Calculated properties

With DD-r2SCAN + one-dimensional multiphonon theory with HSE06 coupling, we obtain for the ($\mathrm{H_{i}}$ + $\mathrm{Ti_{Si}}$) complex in 4H-silicon carbide (space group P6$_3$mc) (Si(k) site, total magnetization 0 μ_B (q = +1) and 1 μ_B (q = 0)) (remark: one charge is never the lowest (negative U); one vibration describes it poorly; from an extrapolated curve; other routes probably dominate; such values missed their lab check badly, and real capture can be far faster) an electron trapping cross-section at 300 K, direct multiphonon mechanism, trap charge +1 before capture of 2.3e-16 cm².

With HISS + one-dimensional multiphonon theory with HSE06 coupling, we obtain for interstitial F next to interstitial F in InGaZnO4 (space group P2/m) (with its cations ordered, net spin 1 μB at charge -1 and 0 μB at charge -2, in a metastable form at charge -2) (remark: one charge is never the lowest (negative U); from an extrapolated curve; other routes probably dominate; such values missed their lab check badly, and real capture can be far faster) a hole-capture cross section of the -2 charge state at 300 K, direct multiphonon process of 2.9e-16 cm².

Calculations on Tc on Ti's site in tetragonal SrTiO3 (space group I4/mcm) (net spin 2 μB at charge +1 and 3 μB at charge 0) with r2SCAN + one-dimensional multiphonon theory with HSE06 coupling (remark: the carrier changes its orbital on the way; depends on the cell's size; may include a distortion of the host itself; other routes probably dominate; such values missed their lab check badly, and real capture can be far faster) yield an electron trapping cross-section at 300 K, direct multiphonon mechanism, trap charge +1 before capture of 3.9e-16 cm².

With r2SCAN + one-dimensional multiphonon theory with HSE06 coupling, we obtain for the $\mathrm{V_{Zr}}$ defect in zirconium silicate (space group I4$_1$/amd) (net spin moment: 1 μB for charge -3, 0 μB for charge -4) (remark: one charge is never the lowest (negative U); the carrier changes its orbital on the way; from an extrapolated curve; near or past the s-wave limit, so it only shows fast capture; such values missed their lab check badly, and real capture can be far faster) a hole-capture cross section of the -4 charge state at 300 K, direct multiphonon process of 3.4e-14 cm².

Calculations on the $\mathrm{Au_{Zr}}$ defect in monoclinic zirconia (net magnetization 1 μB (q = -2), 0 μB (q = -3), metastable geometry for q = -3) with r2SCAN + one-dimensional multiphonon theory with HSE06 coupling (remark: the host also self-traps holes; other routes probably dominate; such values missed their lab check badly, and real capture can be far faster) yield a hole-capture cross section of the -3 charge state at 300 K, direct multiphonon process of 3.8e-19 cm².

Calculations on Mg on Hf's site next to a vacancy of O in HfZrO4 (space group Pc) (on the O site with 2 Hf + 1 Zr neighbours at a mean 2.11 Å, net spin 1 μB at charge -1 and 0 μB at charge -2, in a metastable form at charge -2) with HSE06 + one-dimensional multiphonon theory (remark: such values missed their lab check badly, and real capture can be far faster) yield an electron trapping cross-section at 300 K, direct multiphonon mechanism, trap charge -1 before capture of 3.1e-16 cm², an electron trapping cross-section at 150 K, direct multiphonon mechanism, trap charge -1 before capture of 1e-16 cm², an electron trapping cross-section at 450 K, direct multiphonon mechanism, trap charge -1 before capture of 4.7e-16 cm², a nonradiative electron capture coefficient at 300 K, direct multiphonon emission, for a center initially in charge state -1 of 2.7e-09 cm³/s and an E$_σ$ for electron capture near 300 K, initial charge state q = -1 of 0.03 eV.

Calculations on the ($\mathrm{V_{O}}$ + $\mathrm{N_{O}}$) complex in monoclinic hafnium oxide (space group P2$_1$/c) (on O bonded to 4 Hf at 2.20 Å on average and O bonded to 3 Hf at 2.08 Å on average, magnetization 1 μB per cell at charge +2 and 0 μB per cell at charge +1, not the lowest-energy form at charge +2) with DD-r2SCAN + one-dimensional multiphonon theory with HSE06 coupling (remark: one charge is never the lowest (negative U); the host also self-traps holes; from an extrapolated curve; such values missed their lab check badly, and real capture can be far faster) yield a hole-capture cross section of the +1 charge state at 300 K, direct multiphonon process of 1.4e-17 cm².

Calculations on the $\mathrm{O_{i}}$ defect in β-gallium oxide (space group C2/m) (net magnetization 0 μB (q = 0), 1 μB (q = -1), metastable geometry for q = 0) with HSE06 + one-dimensional multiphonon theory (remark: one charge is never the lowest (negative U); one vibration describes it poorly; the host also self-traps holes; other routes probably dominate; such values missed their lab check badly, and real capture can be far faster) yield a hole-capture cross section of the -1 charge state at 300 K, direct multiphonon process of 4.4e-16 cm², a hole-capture cross section of the -1 charge state at 150 K, direct multiphonon process of 3.5e-16 cm², a hole-capture cross section of the -1 charge state at 450 K, direct multiphonon process of 6.9e-16 cm², a direct multiphonon rate coefficient for hole capture at T = 300 K into the defect with initial charge q = -1 of 2.7e-09 cm³/s and an apparent activation energy E$_σ$ for hole capture at charge -1, from the cross-section near 300 K of 0.02 eV.

With HISS + one-dimensional multiphonon theory with HSE06 coupling, we obtain for the ($\mathrm{H_{i}}$ + $\mathrm{Al_{Si}}$) complex in beta-silicon nitride (net magnetization 0 μB (q = 0), 1 μB (q = -1), metastable geometry for q = 0) (remark: a lower electronic state was found; one charge is never the lowest (negative U); the carrier changes its orbital on the way; one vibration describes it poorly; from an extrapolated curve; such values missed their lab check badly, and real capture can be far faster) an electron trapping cross-section at 300 K, direct multiphonon mechanism, trap charge 0 before capture of 2.1e-17 cm².

Calculations on the ($\mathrm{F_{i}}$ + $\mathrm{P_{N}}$) complex in gallium nitride (net magnetization 0 μB (q = +3), 1 μB (q = +2), metastable geometry for q = +2) with HISS + one-dimensional multiphonon theory with HSE06 coupling (remark: it has rearranged away from the named sites; one charge is never the lowest (negative U); from an extrapolated curve; near or past the s-wave limit, so it only shows fast capture; such values missed their lab check badly, and real capture can be far faster) yield an electron trapping cross-section at 300 K, direct multiphonon mechanism, trap charge +3 before capture of 6.2e-12 cm².

Calculations on the $\mathrm{Pt_{Al}}$ defect in aluminum nitride (net spin moment: 1 μB for charge +2, 2 μB for charge +1) with DD-r2SCAN + one-dimensional multiphonon theory with HSE06 coupling (remark: from an extrapolated curve; other routes probably dominate; such values missed their lab check badly, and real capture can be far faster) yield a hole-capture cross section of the +1 charge state at 300 K, direct multiphonon process of 5.1e-22 cm².

Calculations on the ($\mathrm{V_{In}}$ + $\mathrm{Mo_{In}}$) complex in c-indium oxide (at In sites with 6 O neighbors (average 2.18 Å) and 6 O neighbors (average 2.19 Å), spin moment 1 μB in the +1 charge state and 0 μB in the 0 charge state) with r2SCAN + one-dimensional multiphonon theory with HSE06 coupling (remark: one charge is never the lowest (negative U); the host also self-traps holes; such values missed their lab check badly, and real capture can be far faster) yield a hole-capture cross section of the 0 charge state at 300 K, direct multiphonon process of 6.7e-15 cm².

With HSE06 + one-dimensional multiphonon theory, we obtain for the ($\mathrm{V_{O}}$ + $\mathrm{Mg_{Al}}$) complex in alpha-alumina (net spin moment: 1 μB for charge 0, 0 μB for charge -1) (remark: such values missed their lab check badly, and real capture can be far faster) an electron trapping cross-section at 300 K, direct multiphonon mechanism, trap charge 0 before capture of 1.2e-18 cm², an electron trapping cross-section at 150 K, direct multiphonon mechanism, trap charge 0 before capture of 7.5e-19 cm², an electron trapping cross-section at 450 K, direct multiphonon mechanism, trap charge 0 before capture of 3.5e-18 cm², a nonradiative electron capture coefficient at 300 K, direct multiphonon emission, for a center initially in charge state 0 of 2.3e-11 cm³/s and an E$_σ$ for electron capture near 300 K, initial charge state q = 0 of 0.05 eV.

With DD-r2SCAN + one-dimensional multiphonon theory with HSE06 coupling, we obtain for Re on Ti's site in rutile TiO2 (space group P42/mnm) (net spin 1 μB at charge +2 and 2 μB at charge +1, in a metastable form at charge +1) (remark: depends on the cell's size; the host also self-traps holes; depends on where the coupling is taken; such values missed their lab check badly, and real capture can be far faster) a hole-capture cross section of the +1 charge state at 300 K, direct multiphonon process of 1.4e-19 cm².

With r2SCAN + one-dimensional multiphonon theory with HSE06 coupling, we obtain for the $\mathrm{Au_{Si}}$ defect in zincblende Si$_{0.5}$Ge$_{0.5}$ (space group F-43m) (atomically ordered alloy, net magnetization 1 μB/cell (q = 0), 0 μB/cell (q = -1)) (remark: the spin is unsure; from an extrapolated curve; such values missed their lab check badly, and real capture can be far faster) an electron trapping cross-section at 300 K, direct multiphonon mechanism, trap charge 0 before capture of 1.8e-18 cm².

Calculations on the $\mathrm{Te_{O}}$ defect in zinc oxide (net spin moment: 1 μB for charge +1, 0 μB for charge 0) with HISS + one-dimensional multiphonon theory with HSE06 coupling (remark: other routes probably dominate; such values missed their lab check badly, and real capture can be far faster) yield an electron trapping cross-section at 300 K, direct multiphonon mechanism, trap charge +1 before capture of 7.6e-24 cm².

With HISS + one-dimensional multiphonon theory with HSE06 coupling, we obtain for the $\mathrm{Ti_{Hf}}$ defect in hafnium silicate (space group I4$_1$/amd) (net spin moment: 1 μB for charge +1, 0 μB for charge 0) (remark: the carrier changes its orbital on the way; from an extrapolated curve; such values missed their lab check badly, and real capture can be far faster) a hole-capture cross section of the 0 charge state at 300 K, direct multiphonon process of 6.1e-17 cm².

With HISS + one-dimensional multiphonon theory with HSE06 coupling, we obtain for Sb on Si's site in Si2N2O (space group Cmc21) (net spin 1 μB at charge -2 and 0 μB at charge -3, in a metastable form at charge -2) (remark: one charge is never the lowest (negative U); the same atoms are lower as another defect; the repulsion is overstated; such values missed their lab check badly, and real capture can be far faster) an electron trapping cross-section at 300 K, direct multiphonon mechanism, trap charge -2 before capture of 6.5e-21 cm².

With DD-r2SCAN + one-dimensional multiphonon theory with HSE06 coupling, we obtain for the ($\mathrm{Zr_{Si}}$ + $\mathrm{Zr_{Si}}$) complex in α-quartz silica (net magnetization 0 μB (q = 0), 1 μB (q = -1), metastable geometry for q = 0) (remark: the same atoms are lower as another defect; the pair isn't bound at some charges; the carrier changes its orbital on the way; from an extrapolated curve; near or past the s-wave limit, so it only shows fast capture; such values missed their lab check badly, and real capture can be far faster) an electron trapping cross-section at 300 K, direct multiphonon mechanism, trap charge 0 before capture of 1.3e-13 cm².